## Cu2CrSiS4 (I-42m)
DFT (r2SCAN) results
avg. spin mag. moment per Cr (own + induced): 4 Bohr magnetons

## Gd3Cu3Sb4 (I-43d)
DFT (r2SCAN) results
avg. spin mag. moment per Gd (own + induced): 7 Bohr magnetons

## Ti2SnTaO8 (Cmmm)
r2SCAN+U results
avg. spin mag. moment per Ti (own + induced): 0.50 Bohr magnetons

## ZnMn2F6 (Pnnm)
r2SCAN+U results
avg. spin mag. moment per Mn (own + induced): 5 Bohr magnetons

## manganese metagermanate (Pmma)
DFT (r2SCAN) results
avg. spin mag. moment per Mn (own + induced): 4.86 Bohr magnetons

## Pb3TcO6 (Cmc2_1)
r2SCAN+rVV10 results
avg. spin mag. moment per Tc (own + induced): 1 Bohr magnetons

## Ba2ScSnO6 (Fm-3m)
DFT (r2SCAN) results
avg. spin mag. moment per O (own + induced): 0.17 Bohr magnetons

## Fr2VOF4·H2O (C2/c)
r2SCAN+U results
avg. spin mag. moment per V (own + induced): 1 Bohr magnetons

## MgVPt6 (P4/mmm)
DFT (r2SCAN) results
avg. spin mag. moment per V (own + induced): 0.77 Bohr magnetons

## KBaMnO4 (Pnma)
r2SCAN+U results
avg. spin mag. moment per Mn (own + induced): 2 Bohr magnetons

## InCr(BO3)2 (R-3)
r2SCAN+U results
avg. spin mag. moment per Cr (own + induced): 3 Bohr magnetons

## Sr2MnBr6 (P2_1/c)
r2SCAN+U+rVV10 results
avg. spin mag. moment per Mn (own + induced): 5 Bohr magnetons

## InCrF4 (C2/c)
r2SCAN+U results
avg. spin mag. moment per Cr (own + induced): 3 Bohr magnetons

## BiCr2TaO8 (Cmmm)
r2SCAN+U results
avg. spin mag. moment per Cr (own + induced): 3 Bohr magnetons

## VSb4O12 (P1)
r2SCAN+U results
avg. spin mag. moment per V (own + induced): 1 Bohr magnetons

## Nb2Co3Ge (P6_3/mmc)
DFT (r2SCAN) results
avg. spin mag. moment per Co (own + induced): 2.12 Bohr magnetons